Task: estimate the GW (G0W0 from PBE) result for Al<sub>2</sub>As<sub>3</sub>Ga<sub>4</sub>P<sub>2</sub>Sb [Cm].
Answer: theoretical band gap 1.20 eV

Task: estimate the PBEsol result for the (001) surface of LiAlO2 [P41212] (9.4 Å film).
Answer: mean distance to the nearest neighbour 1.767 Å, distance between the film's outermost nuclei 8.016 Å and shortest distance between two atoms 1.670 Å

Q: What does HSE06@PBE give for the (010) surface of AlBN2 [Cm] (6.7 Å film)?
A: The theoretical smallest direct gap is 3.320 eV.

Task: estimate the LDA result for HfO<sub>3</sub>Sn [R-3] (remark: doubtful: it includes the strain energy of another functional's geometry).
Answer: formation energy -2.86 eV per atom

Task: estimate the AM05 result for the point defect O<sub>i</sub><sup>×</sup> in CHf<sub>2</sub>O [R-3m] (28-atom supercell).
Answer: density of states within about 0.4 eV of the Fermi level 0.223 states/eV per atom

Task: estimate the r2SCANh result for the (11-20) facet of CdHfO<sub>3</sub> (cadmium hafnate) [R3c] (8.3-Å-thick slab).
Answer: theoretical smallest direct gap 3.529 eV

Task: estimate the PBEsol result for the (010) facet of NiPdSi<sub>2</sub> [Pmc2<sub>1</sub>] (11.7-Å-thick slab).
Answer: mean distance to the nearest neighbour 2.325 Å, distance between the film's outermost nuclei 10.51 Å and shortest distance between two atoms 2.283 Å

Q: What does r2SCAN+rVV10 give for a 2D sheet of VOCl (vanadium(III) oxychloride) [Pmmn] (1 layer thick)?
A: The largest spin moment on one atom is 1.870 μB.

Task: estimate the PBEsol result for AgAuIn [F-43m] (remark: doubtful).
Answer: density of states within about 0.4 eV of the Fermi level 0.364 states/eV per atom

Q: What does r2SCAN give for the (100) facet of Cd<sub>3</sub>S<sub>2</sub>Se [Imm2] (6.3-Å-thick slab)?
A: The electron affinity is 3.97 eV.

Q: What does revPBE+D3 give for Br<sub>3</sub>Cl<sub>3</sub>Rb<sub>2</sub>Se [R-3m] (remark: doubtful: it includes the strain energy of another functional's geometry)?
A: The formation energy is -1.35 eV per atom.

Task: estimate the PET-OMat-S (machine-learned potential) result for ordered Ta<sub>0.25</sub>Nb<sub>0.75</sub>As<sub>0.25</sub>P<sub>0.75</sub> [Cm].
Answer: bulk modulus 183 GPa

Q: What does LDA give for the (001) facet of orthorhombic palladium monosilicide (6.0-Å-thick slab)?
A: The theoretical band gap is 0.00 eV.
In experiments on bulk PdSi (B31, Pnma), the band gap is 0 eV (a metal, no gap).

Task: estimate the PBEsol result for a (110) thin film of Ga<sub>2</sub>LiRu (thickness ≈ 11 Å, Ge substituted for the outermost Ga).
Answer: work function 4.33 eV

Task: estimate the PBE result for Al<sub>5</sub>In [C2/m].
Answer: theoretical band gap 0.00 eV

Q: What does r2SCAN give for the (110) facet of C<sub>2</sub>TaTi [P4/mmm] (6.6-Å-thick slab)?
A: The work function is 3.65 eV.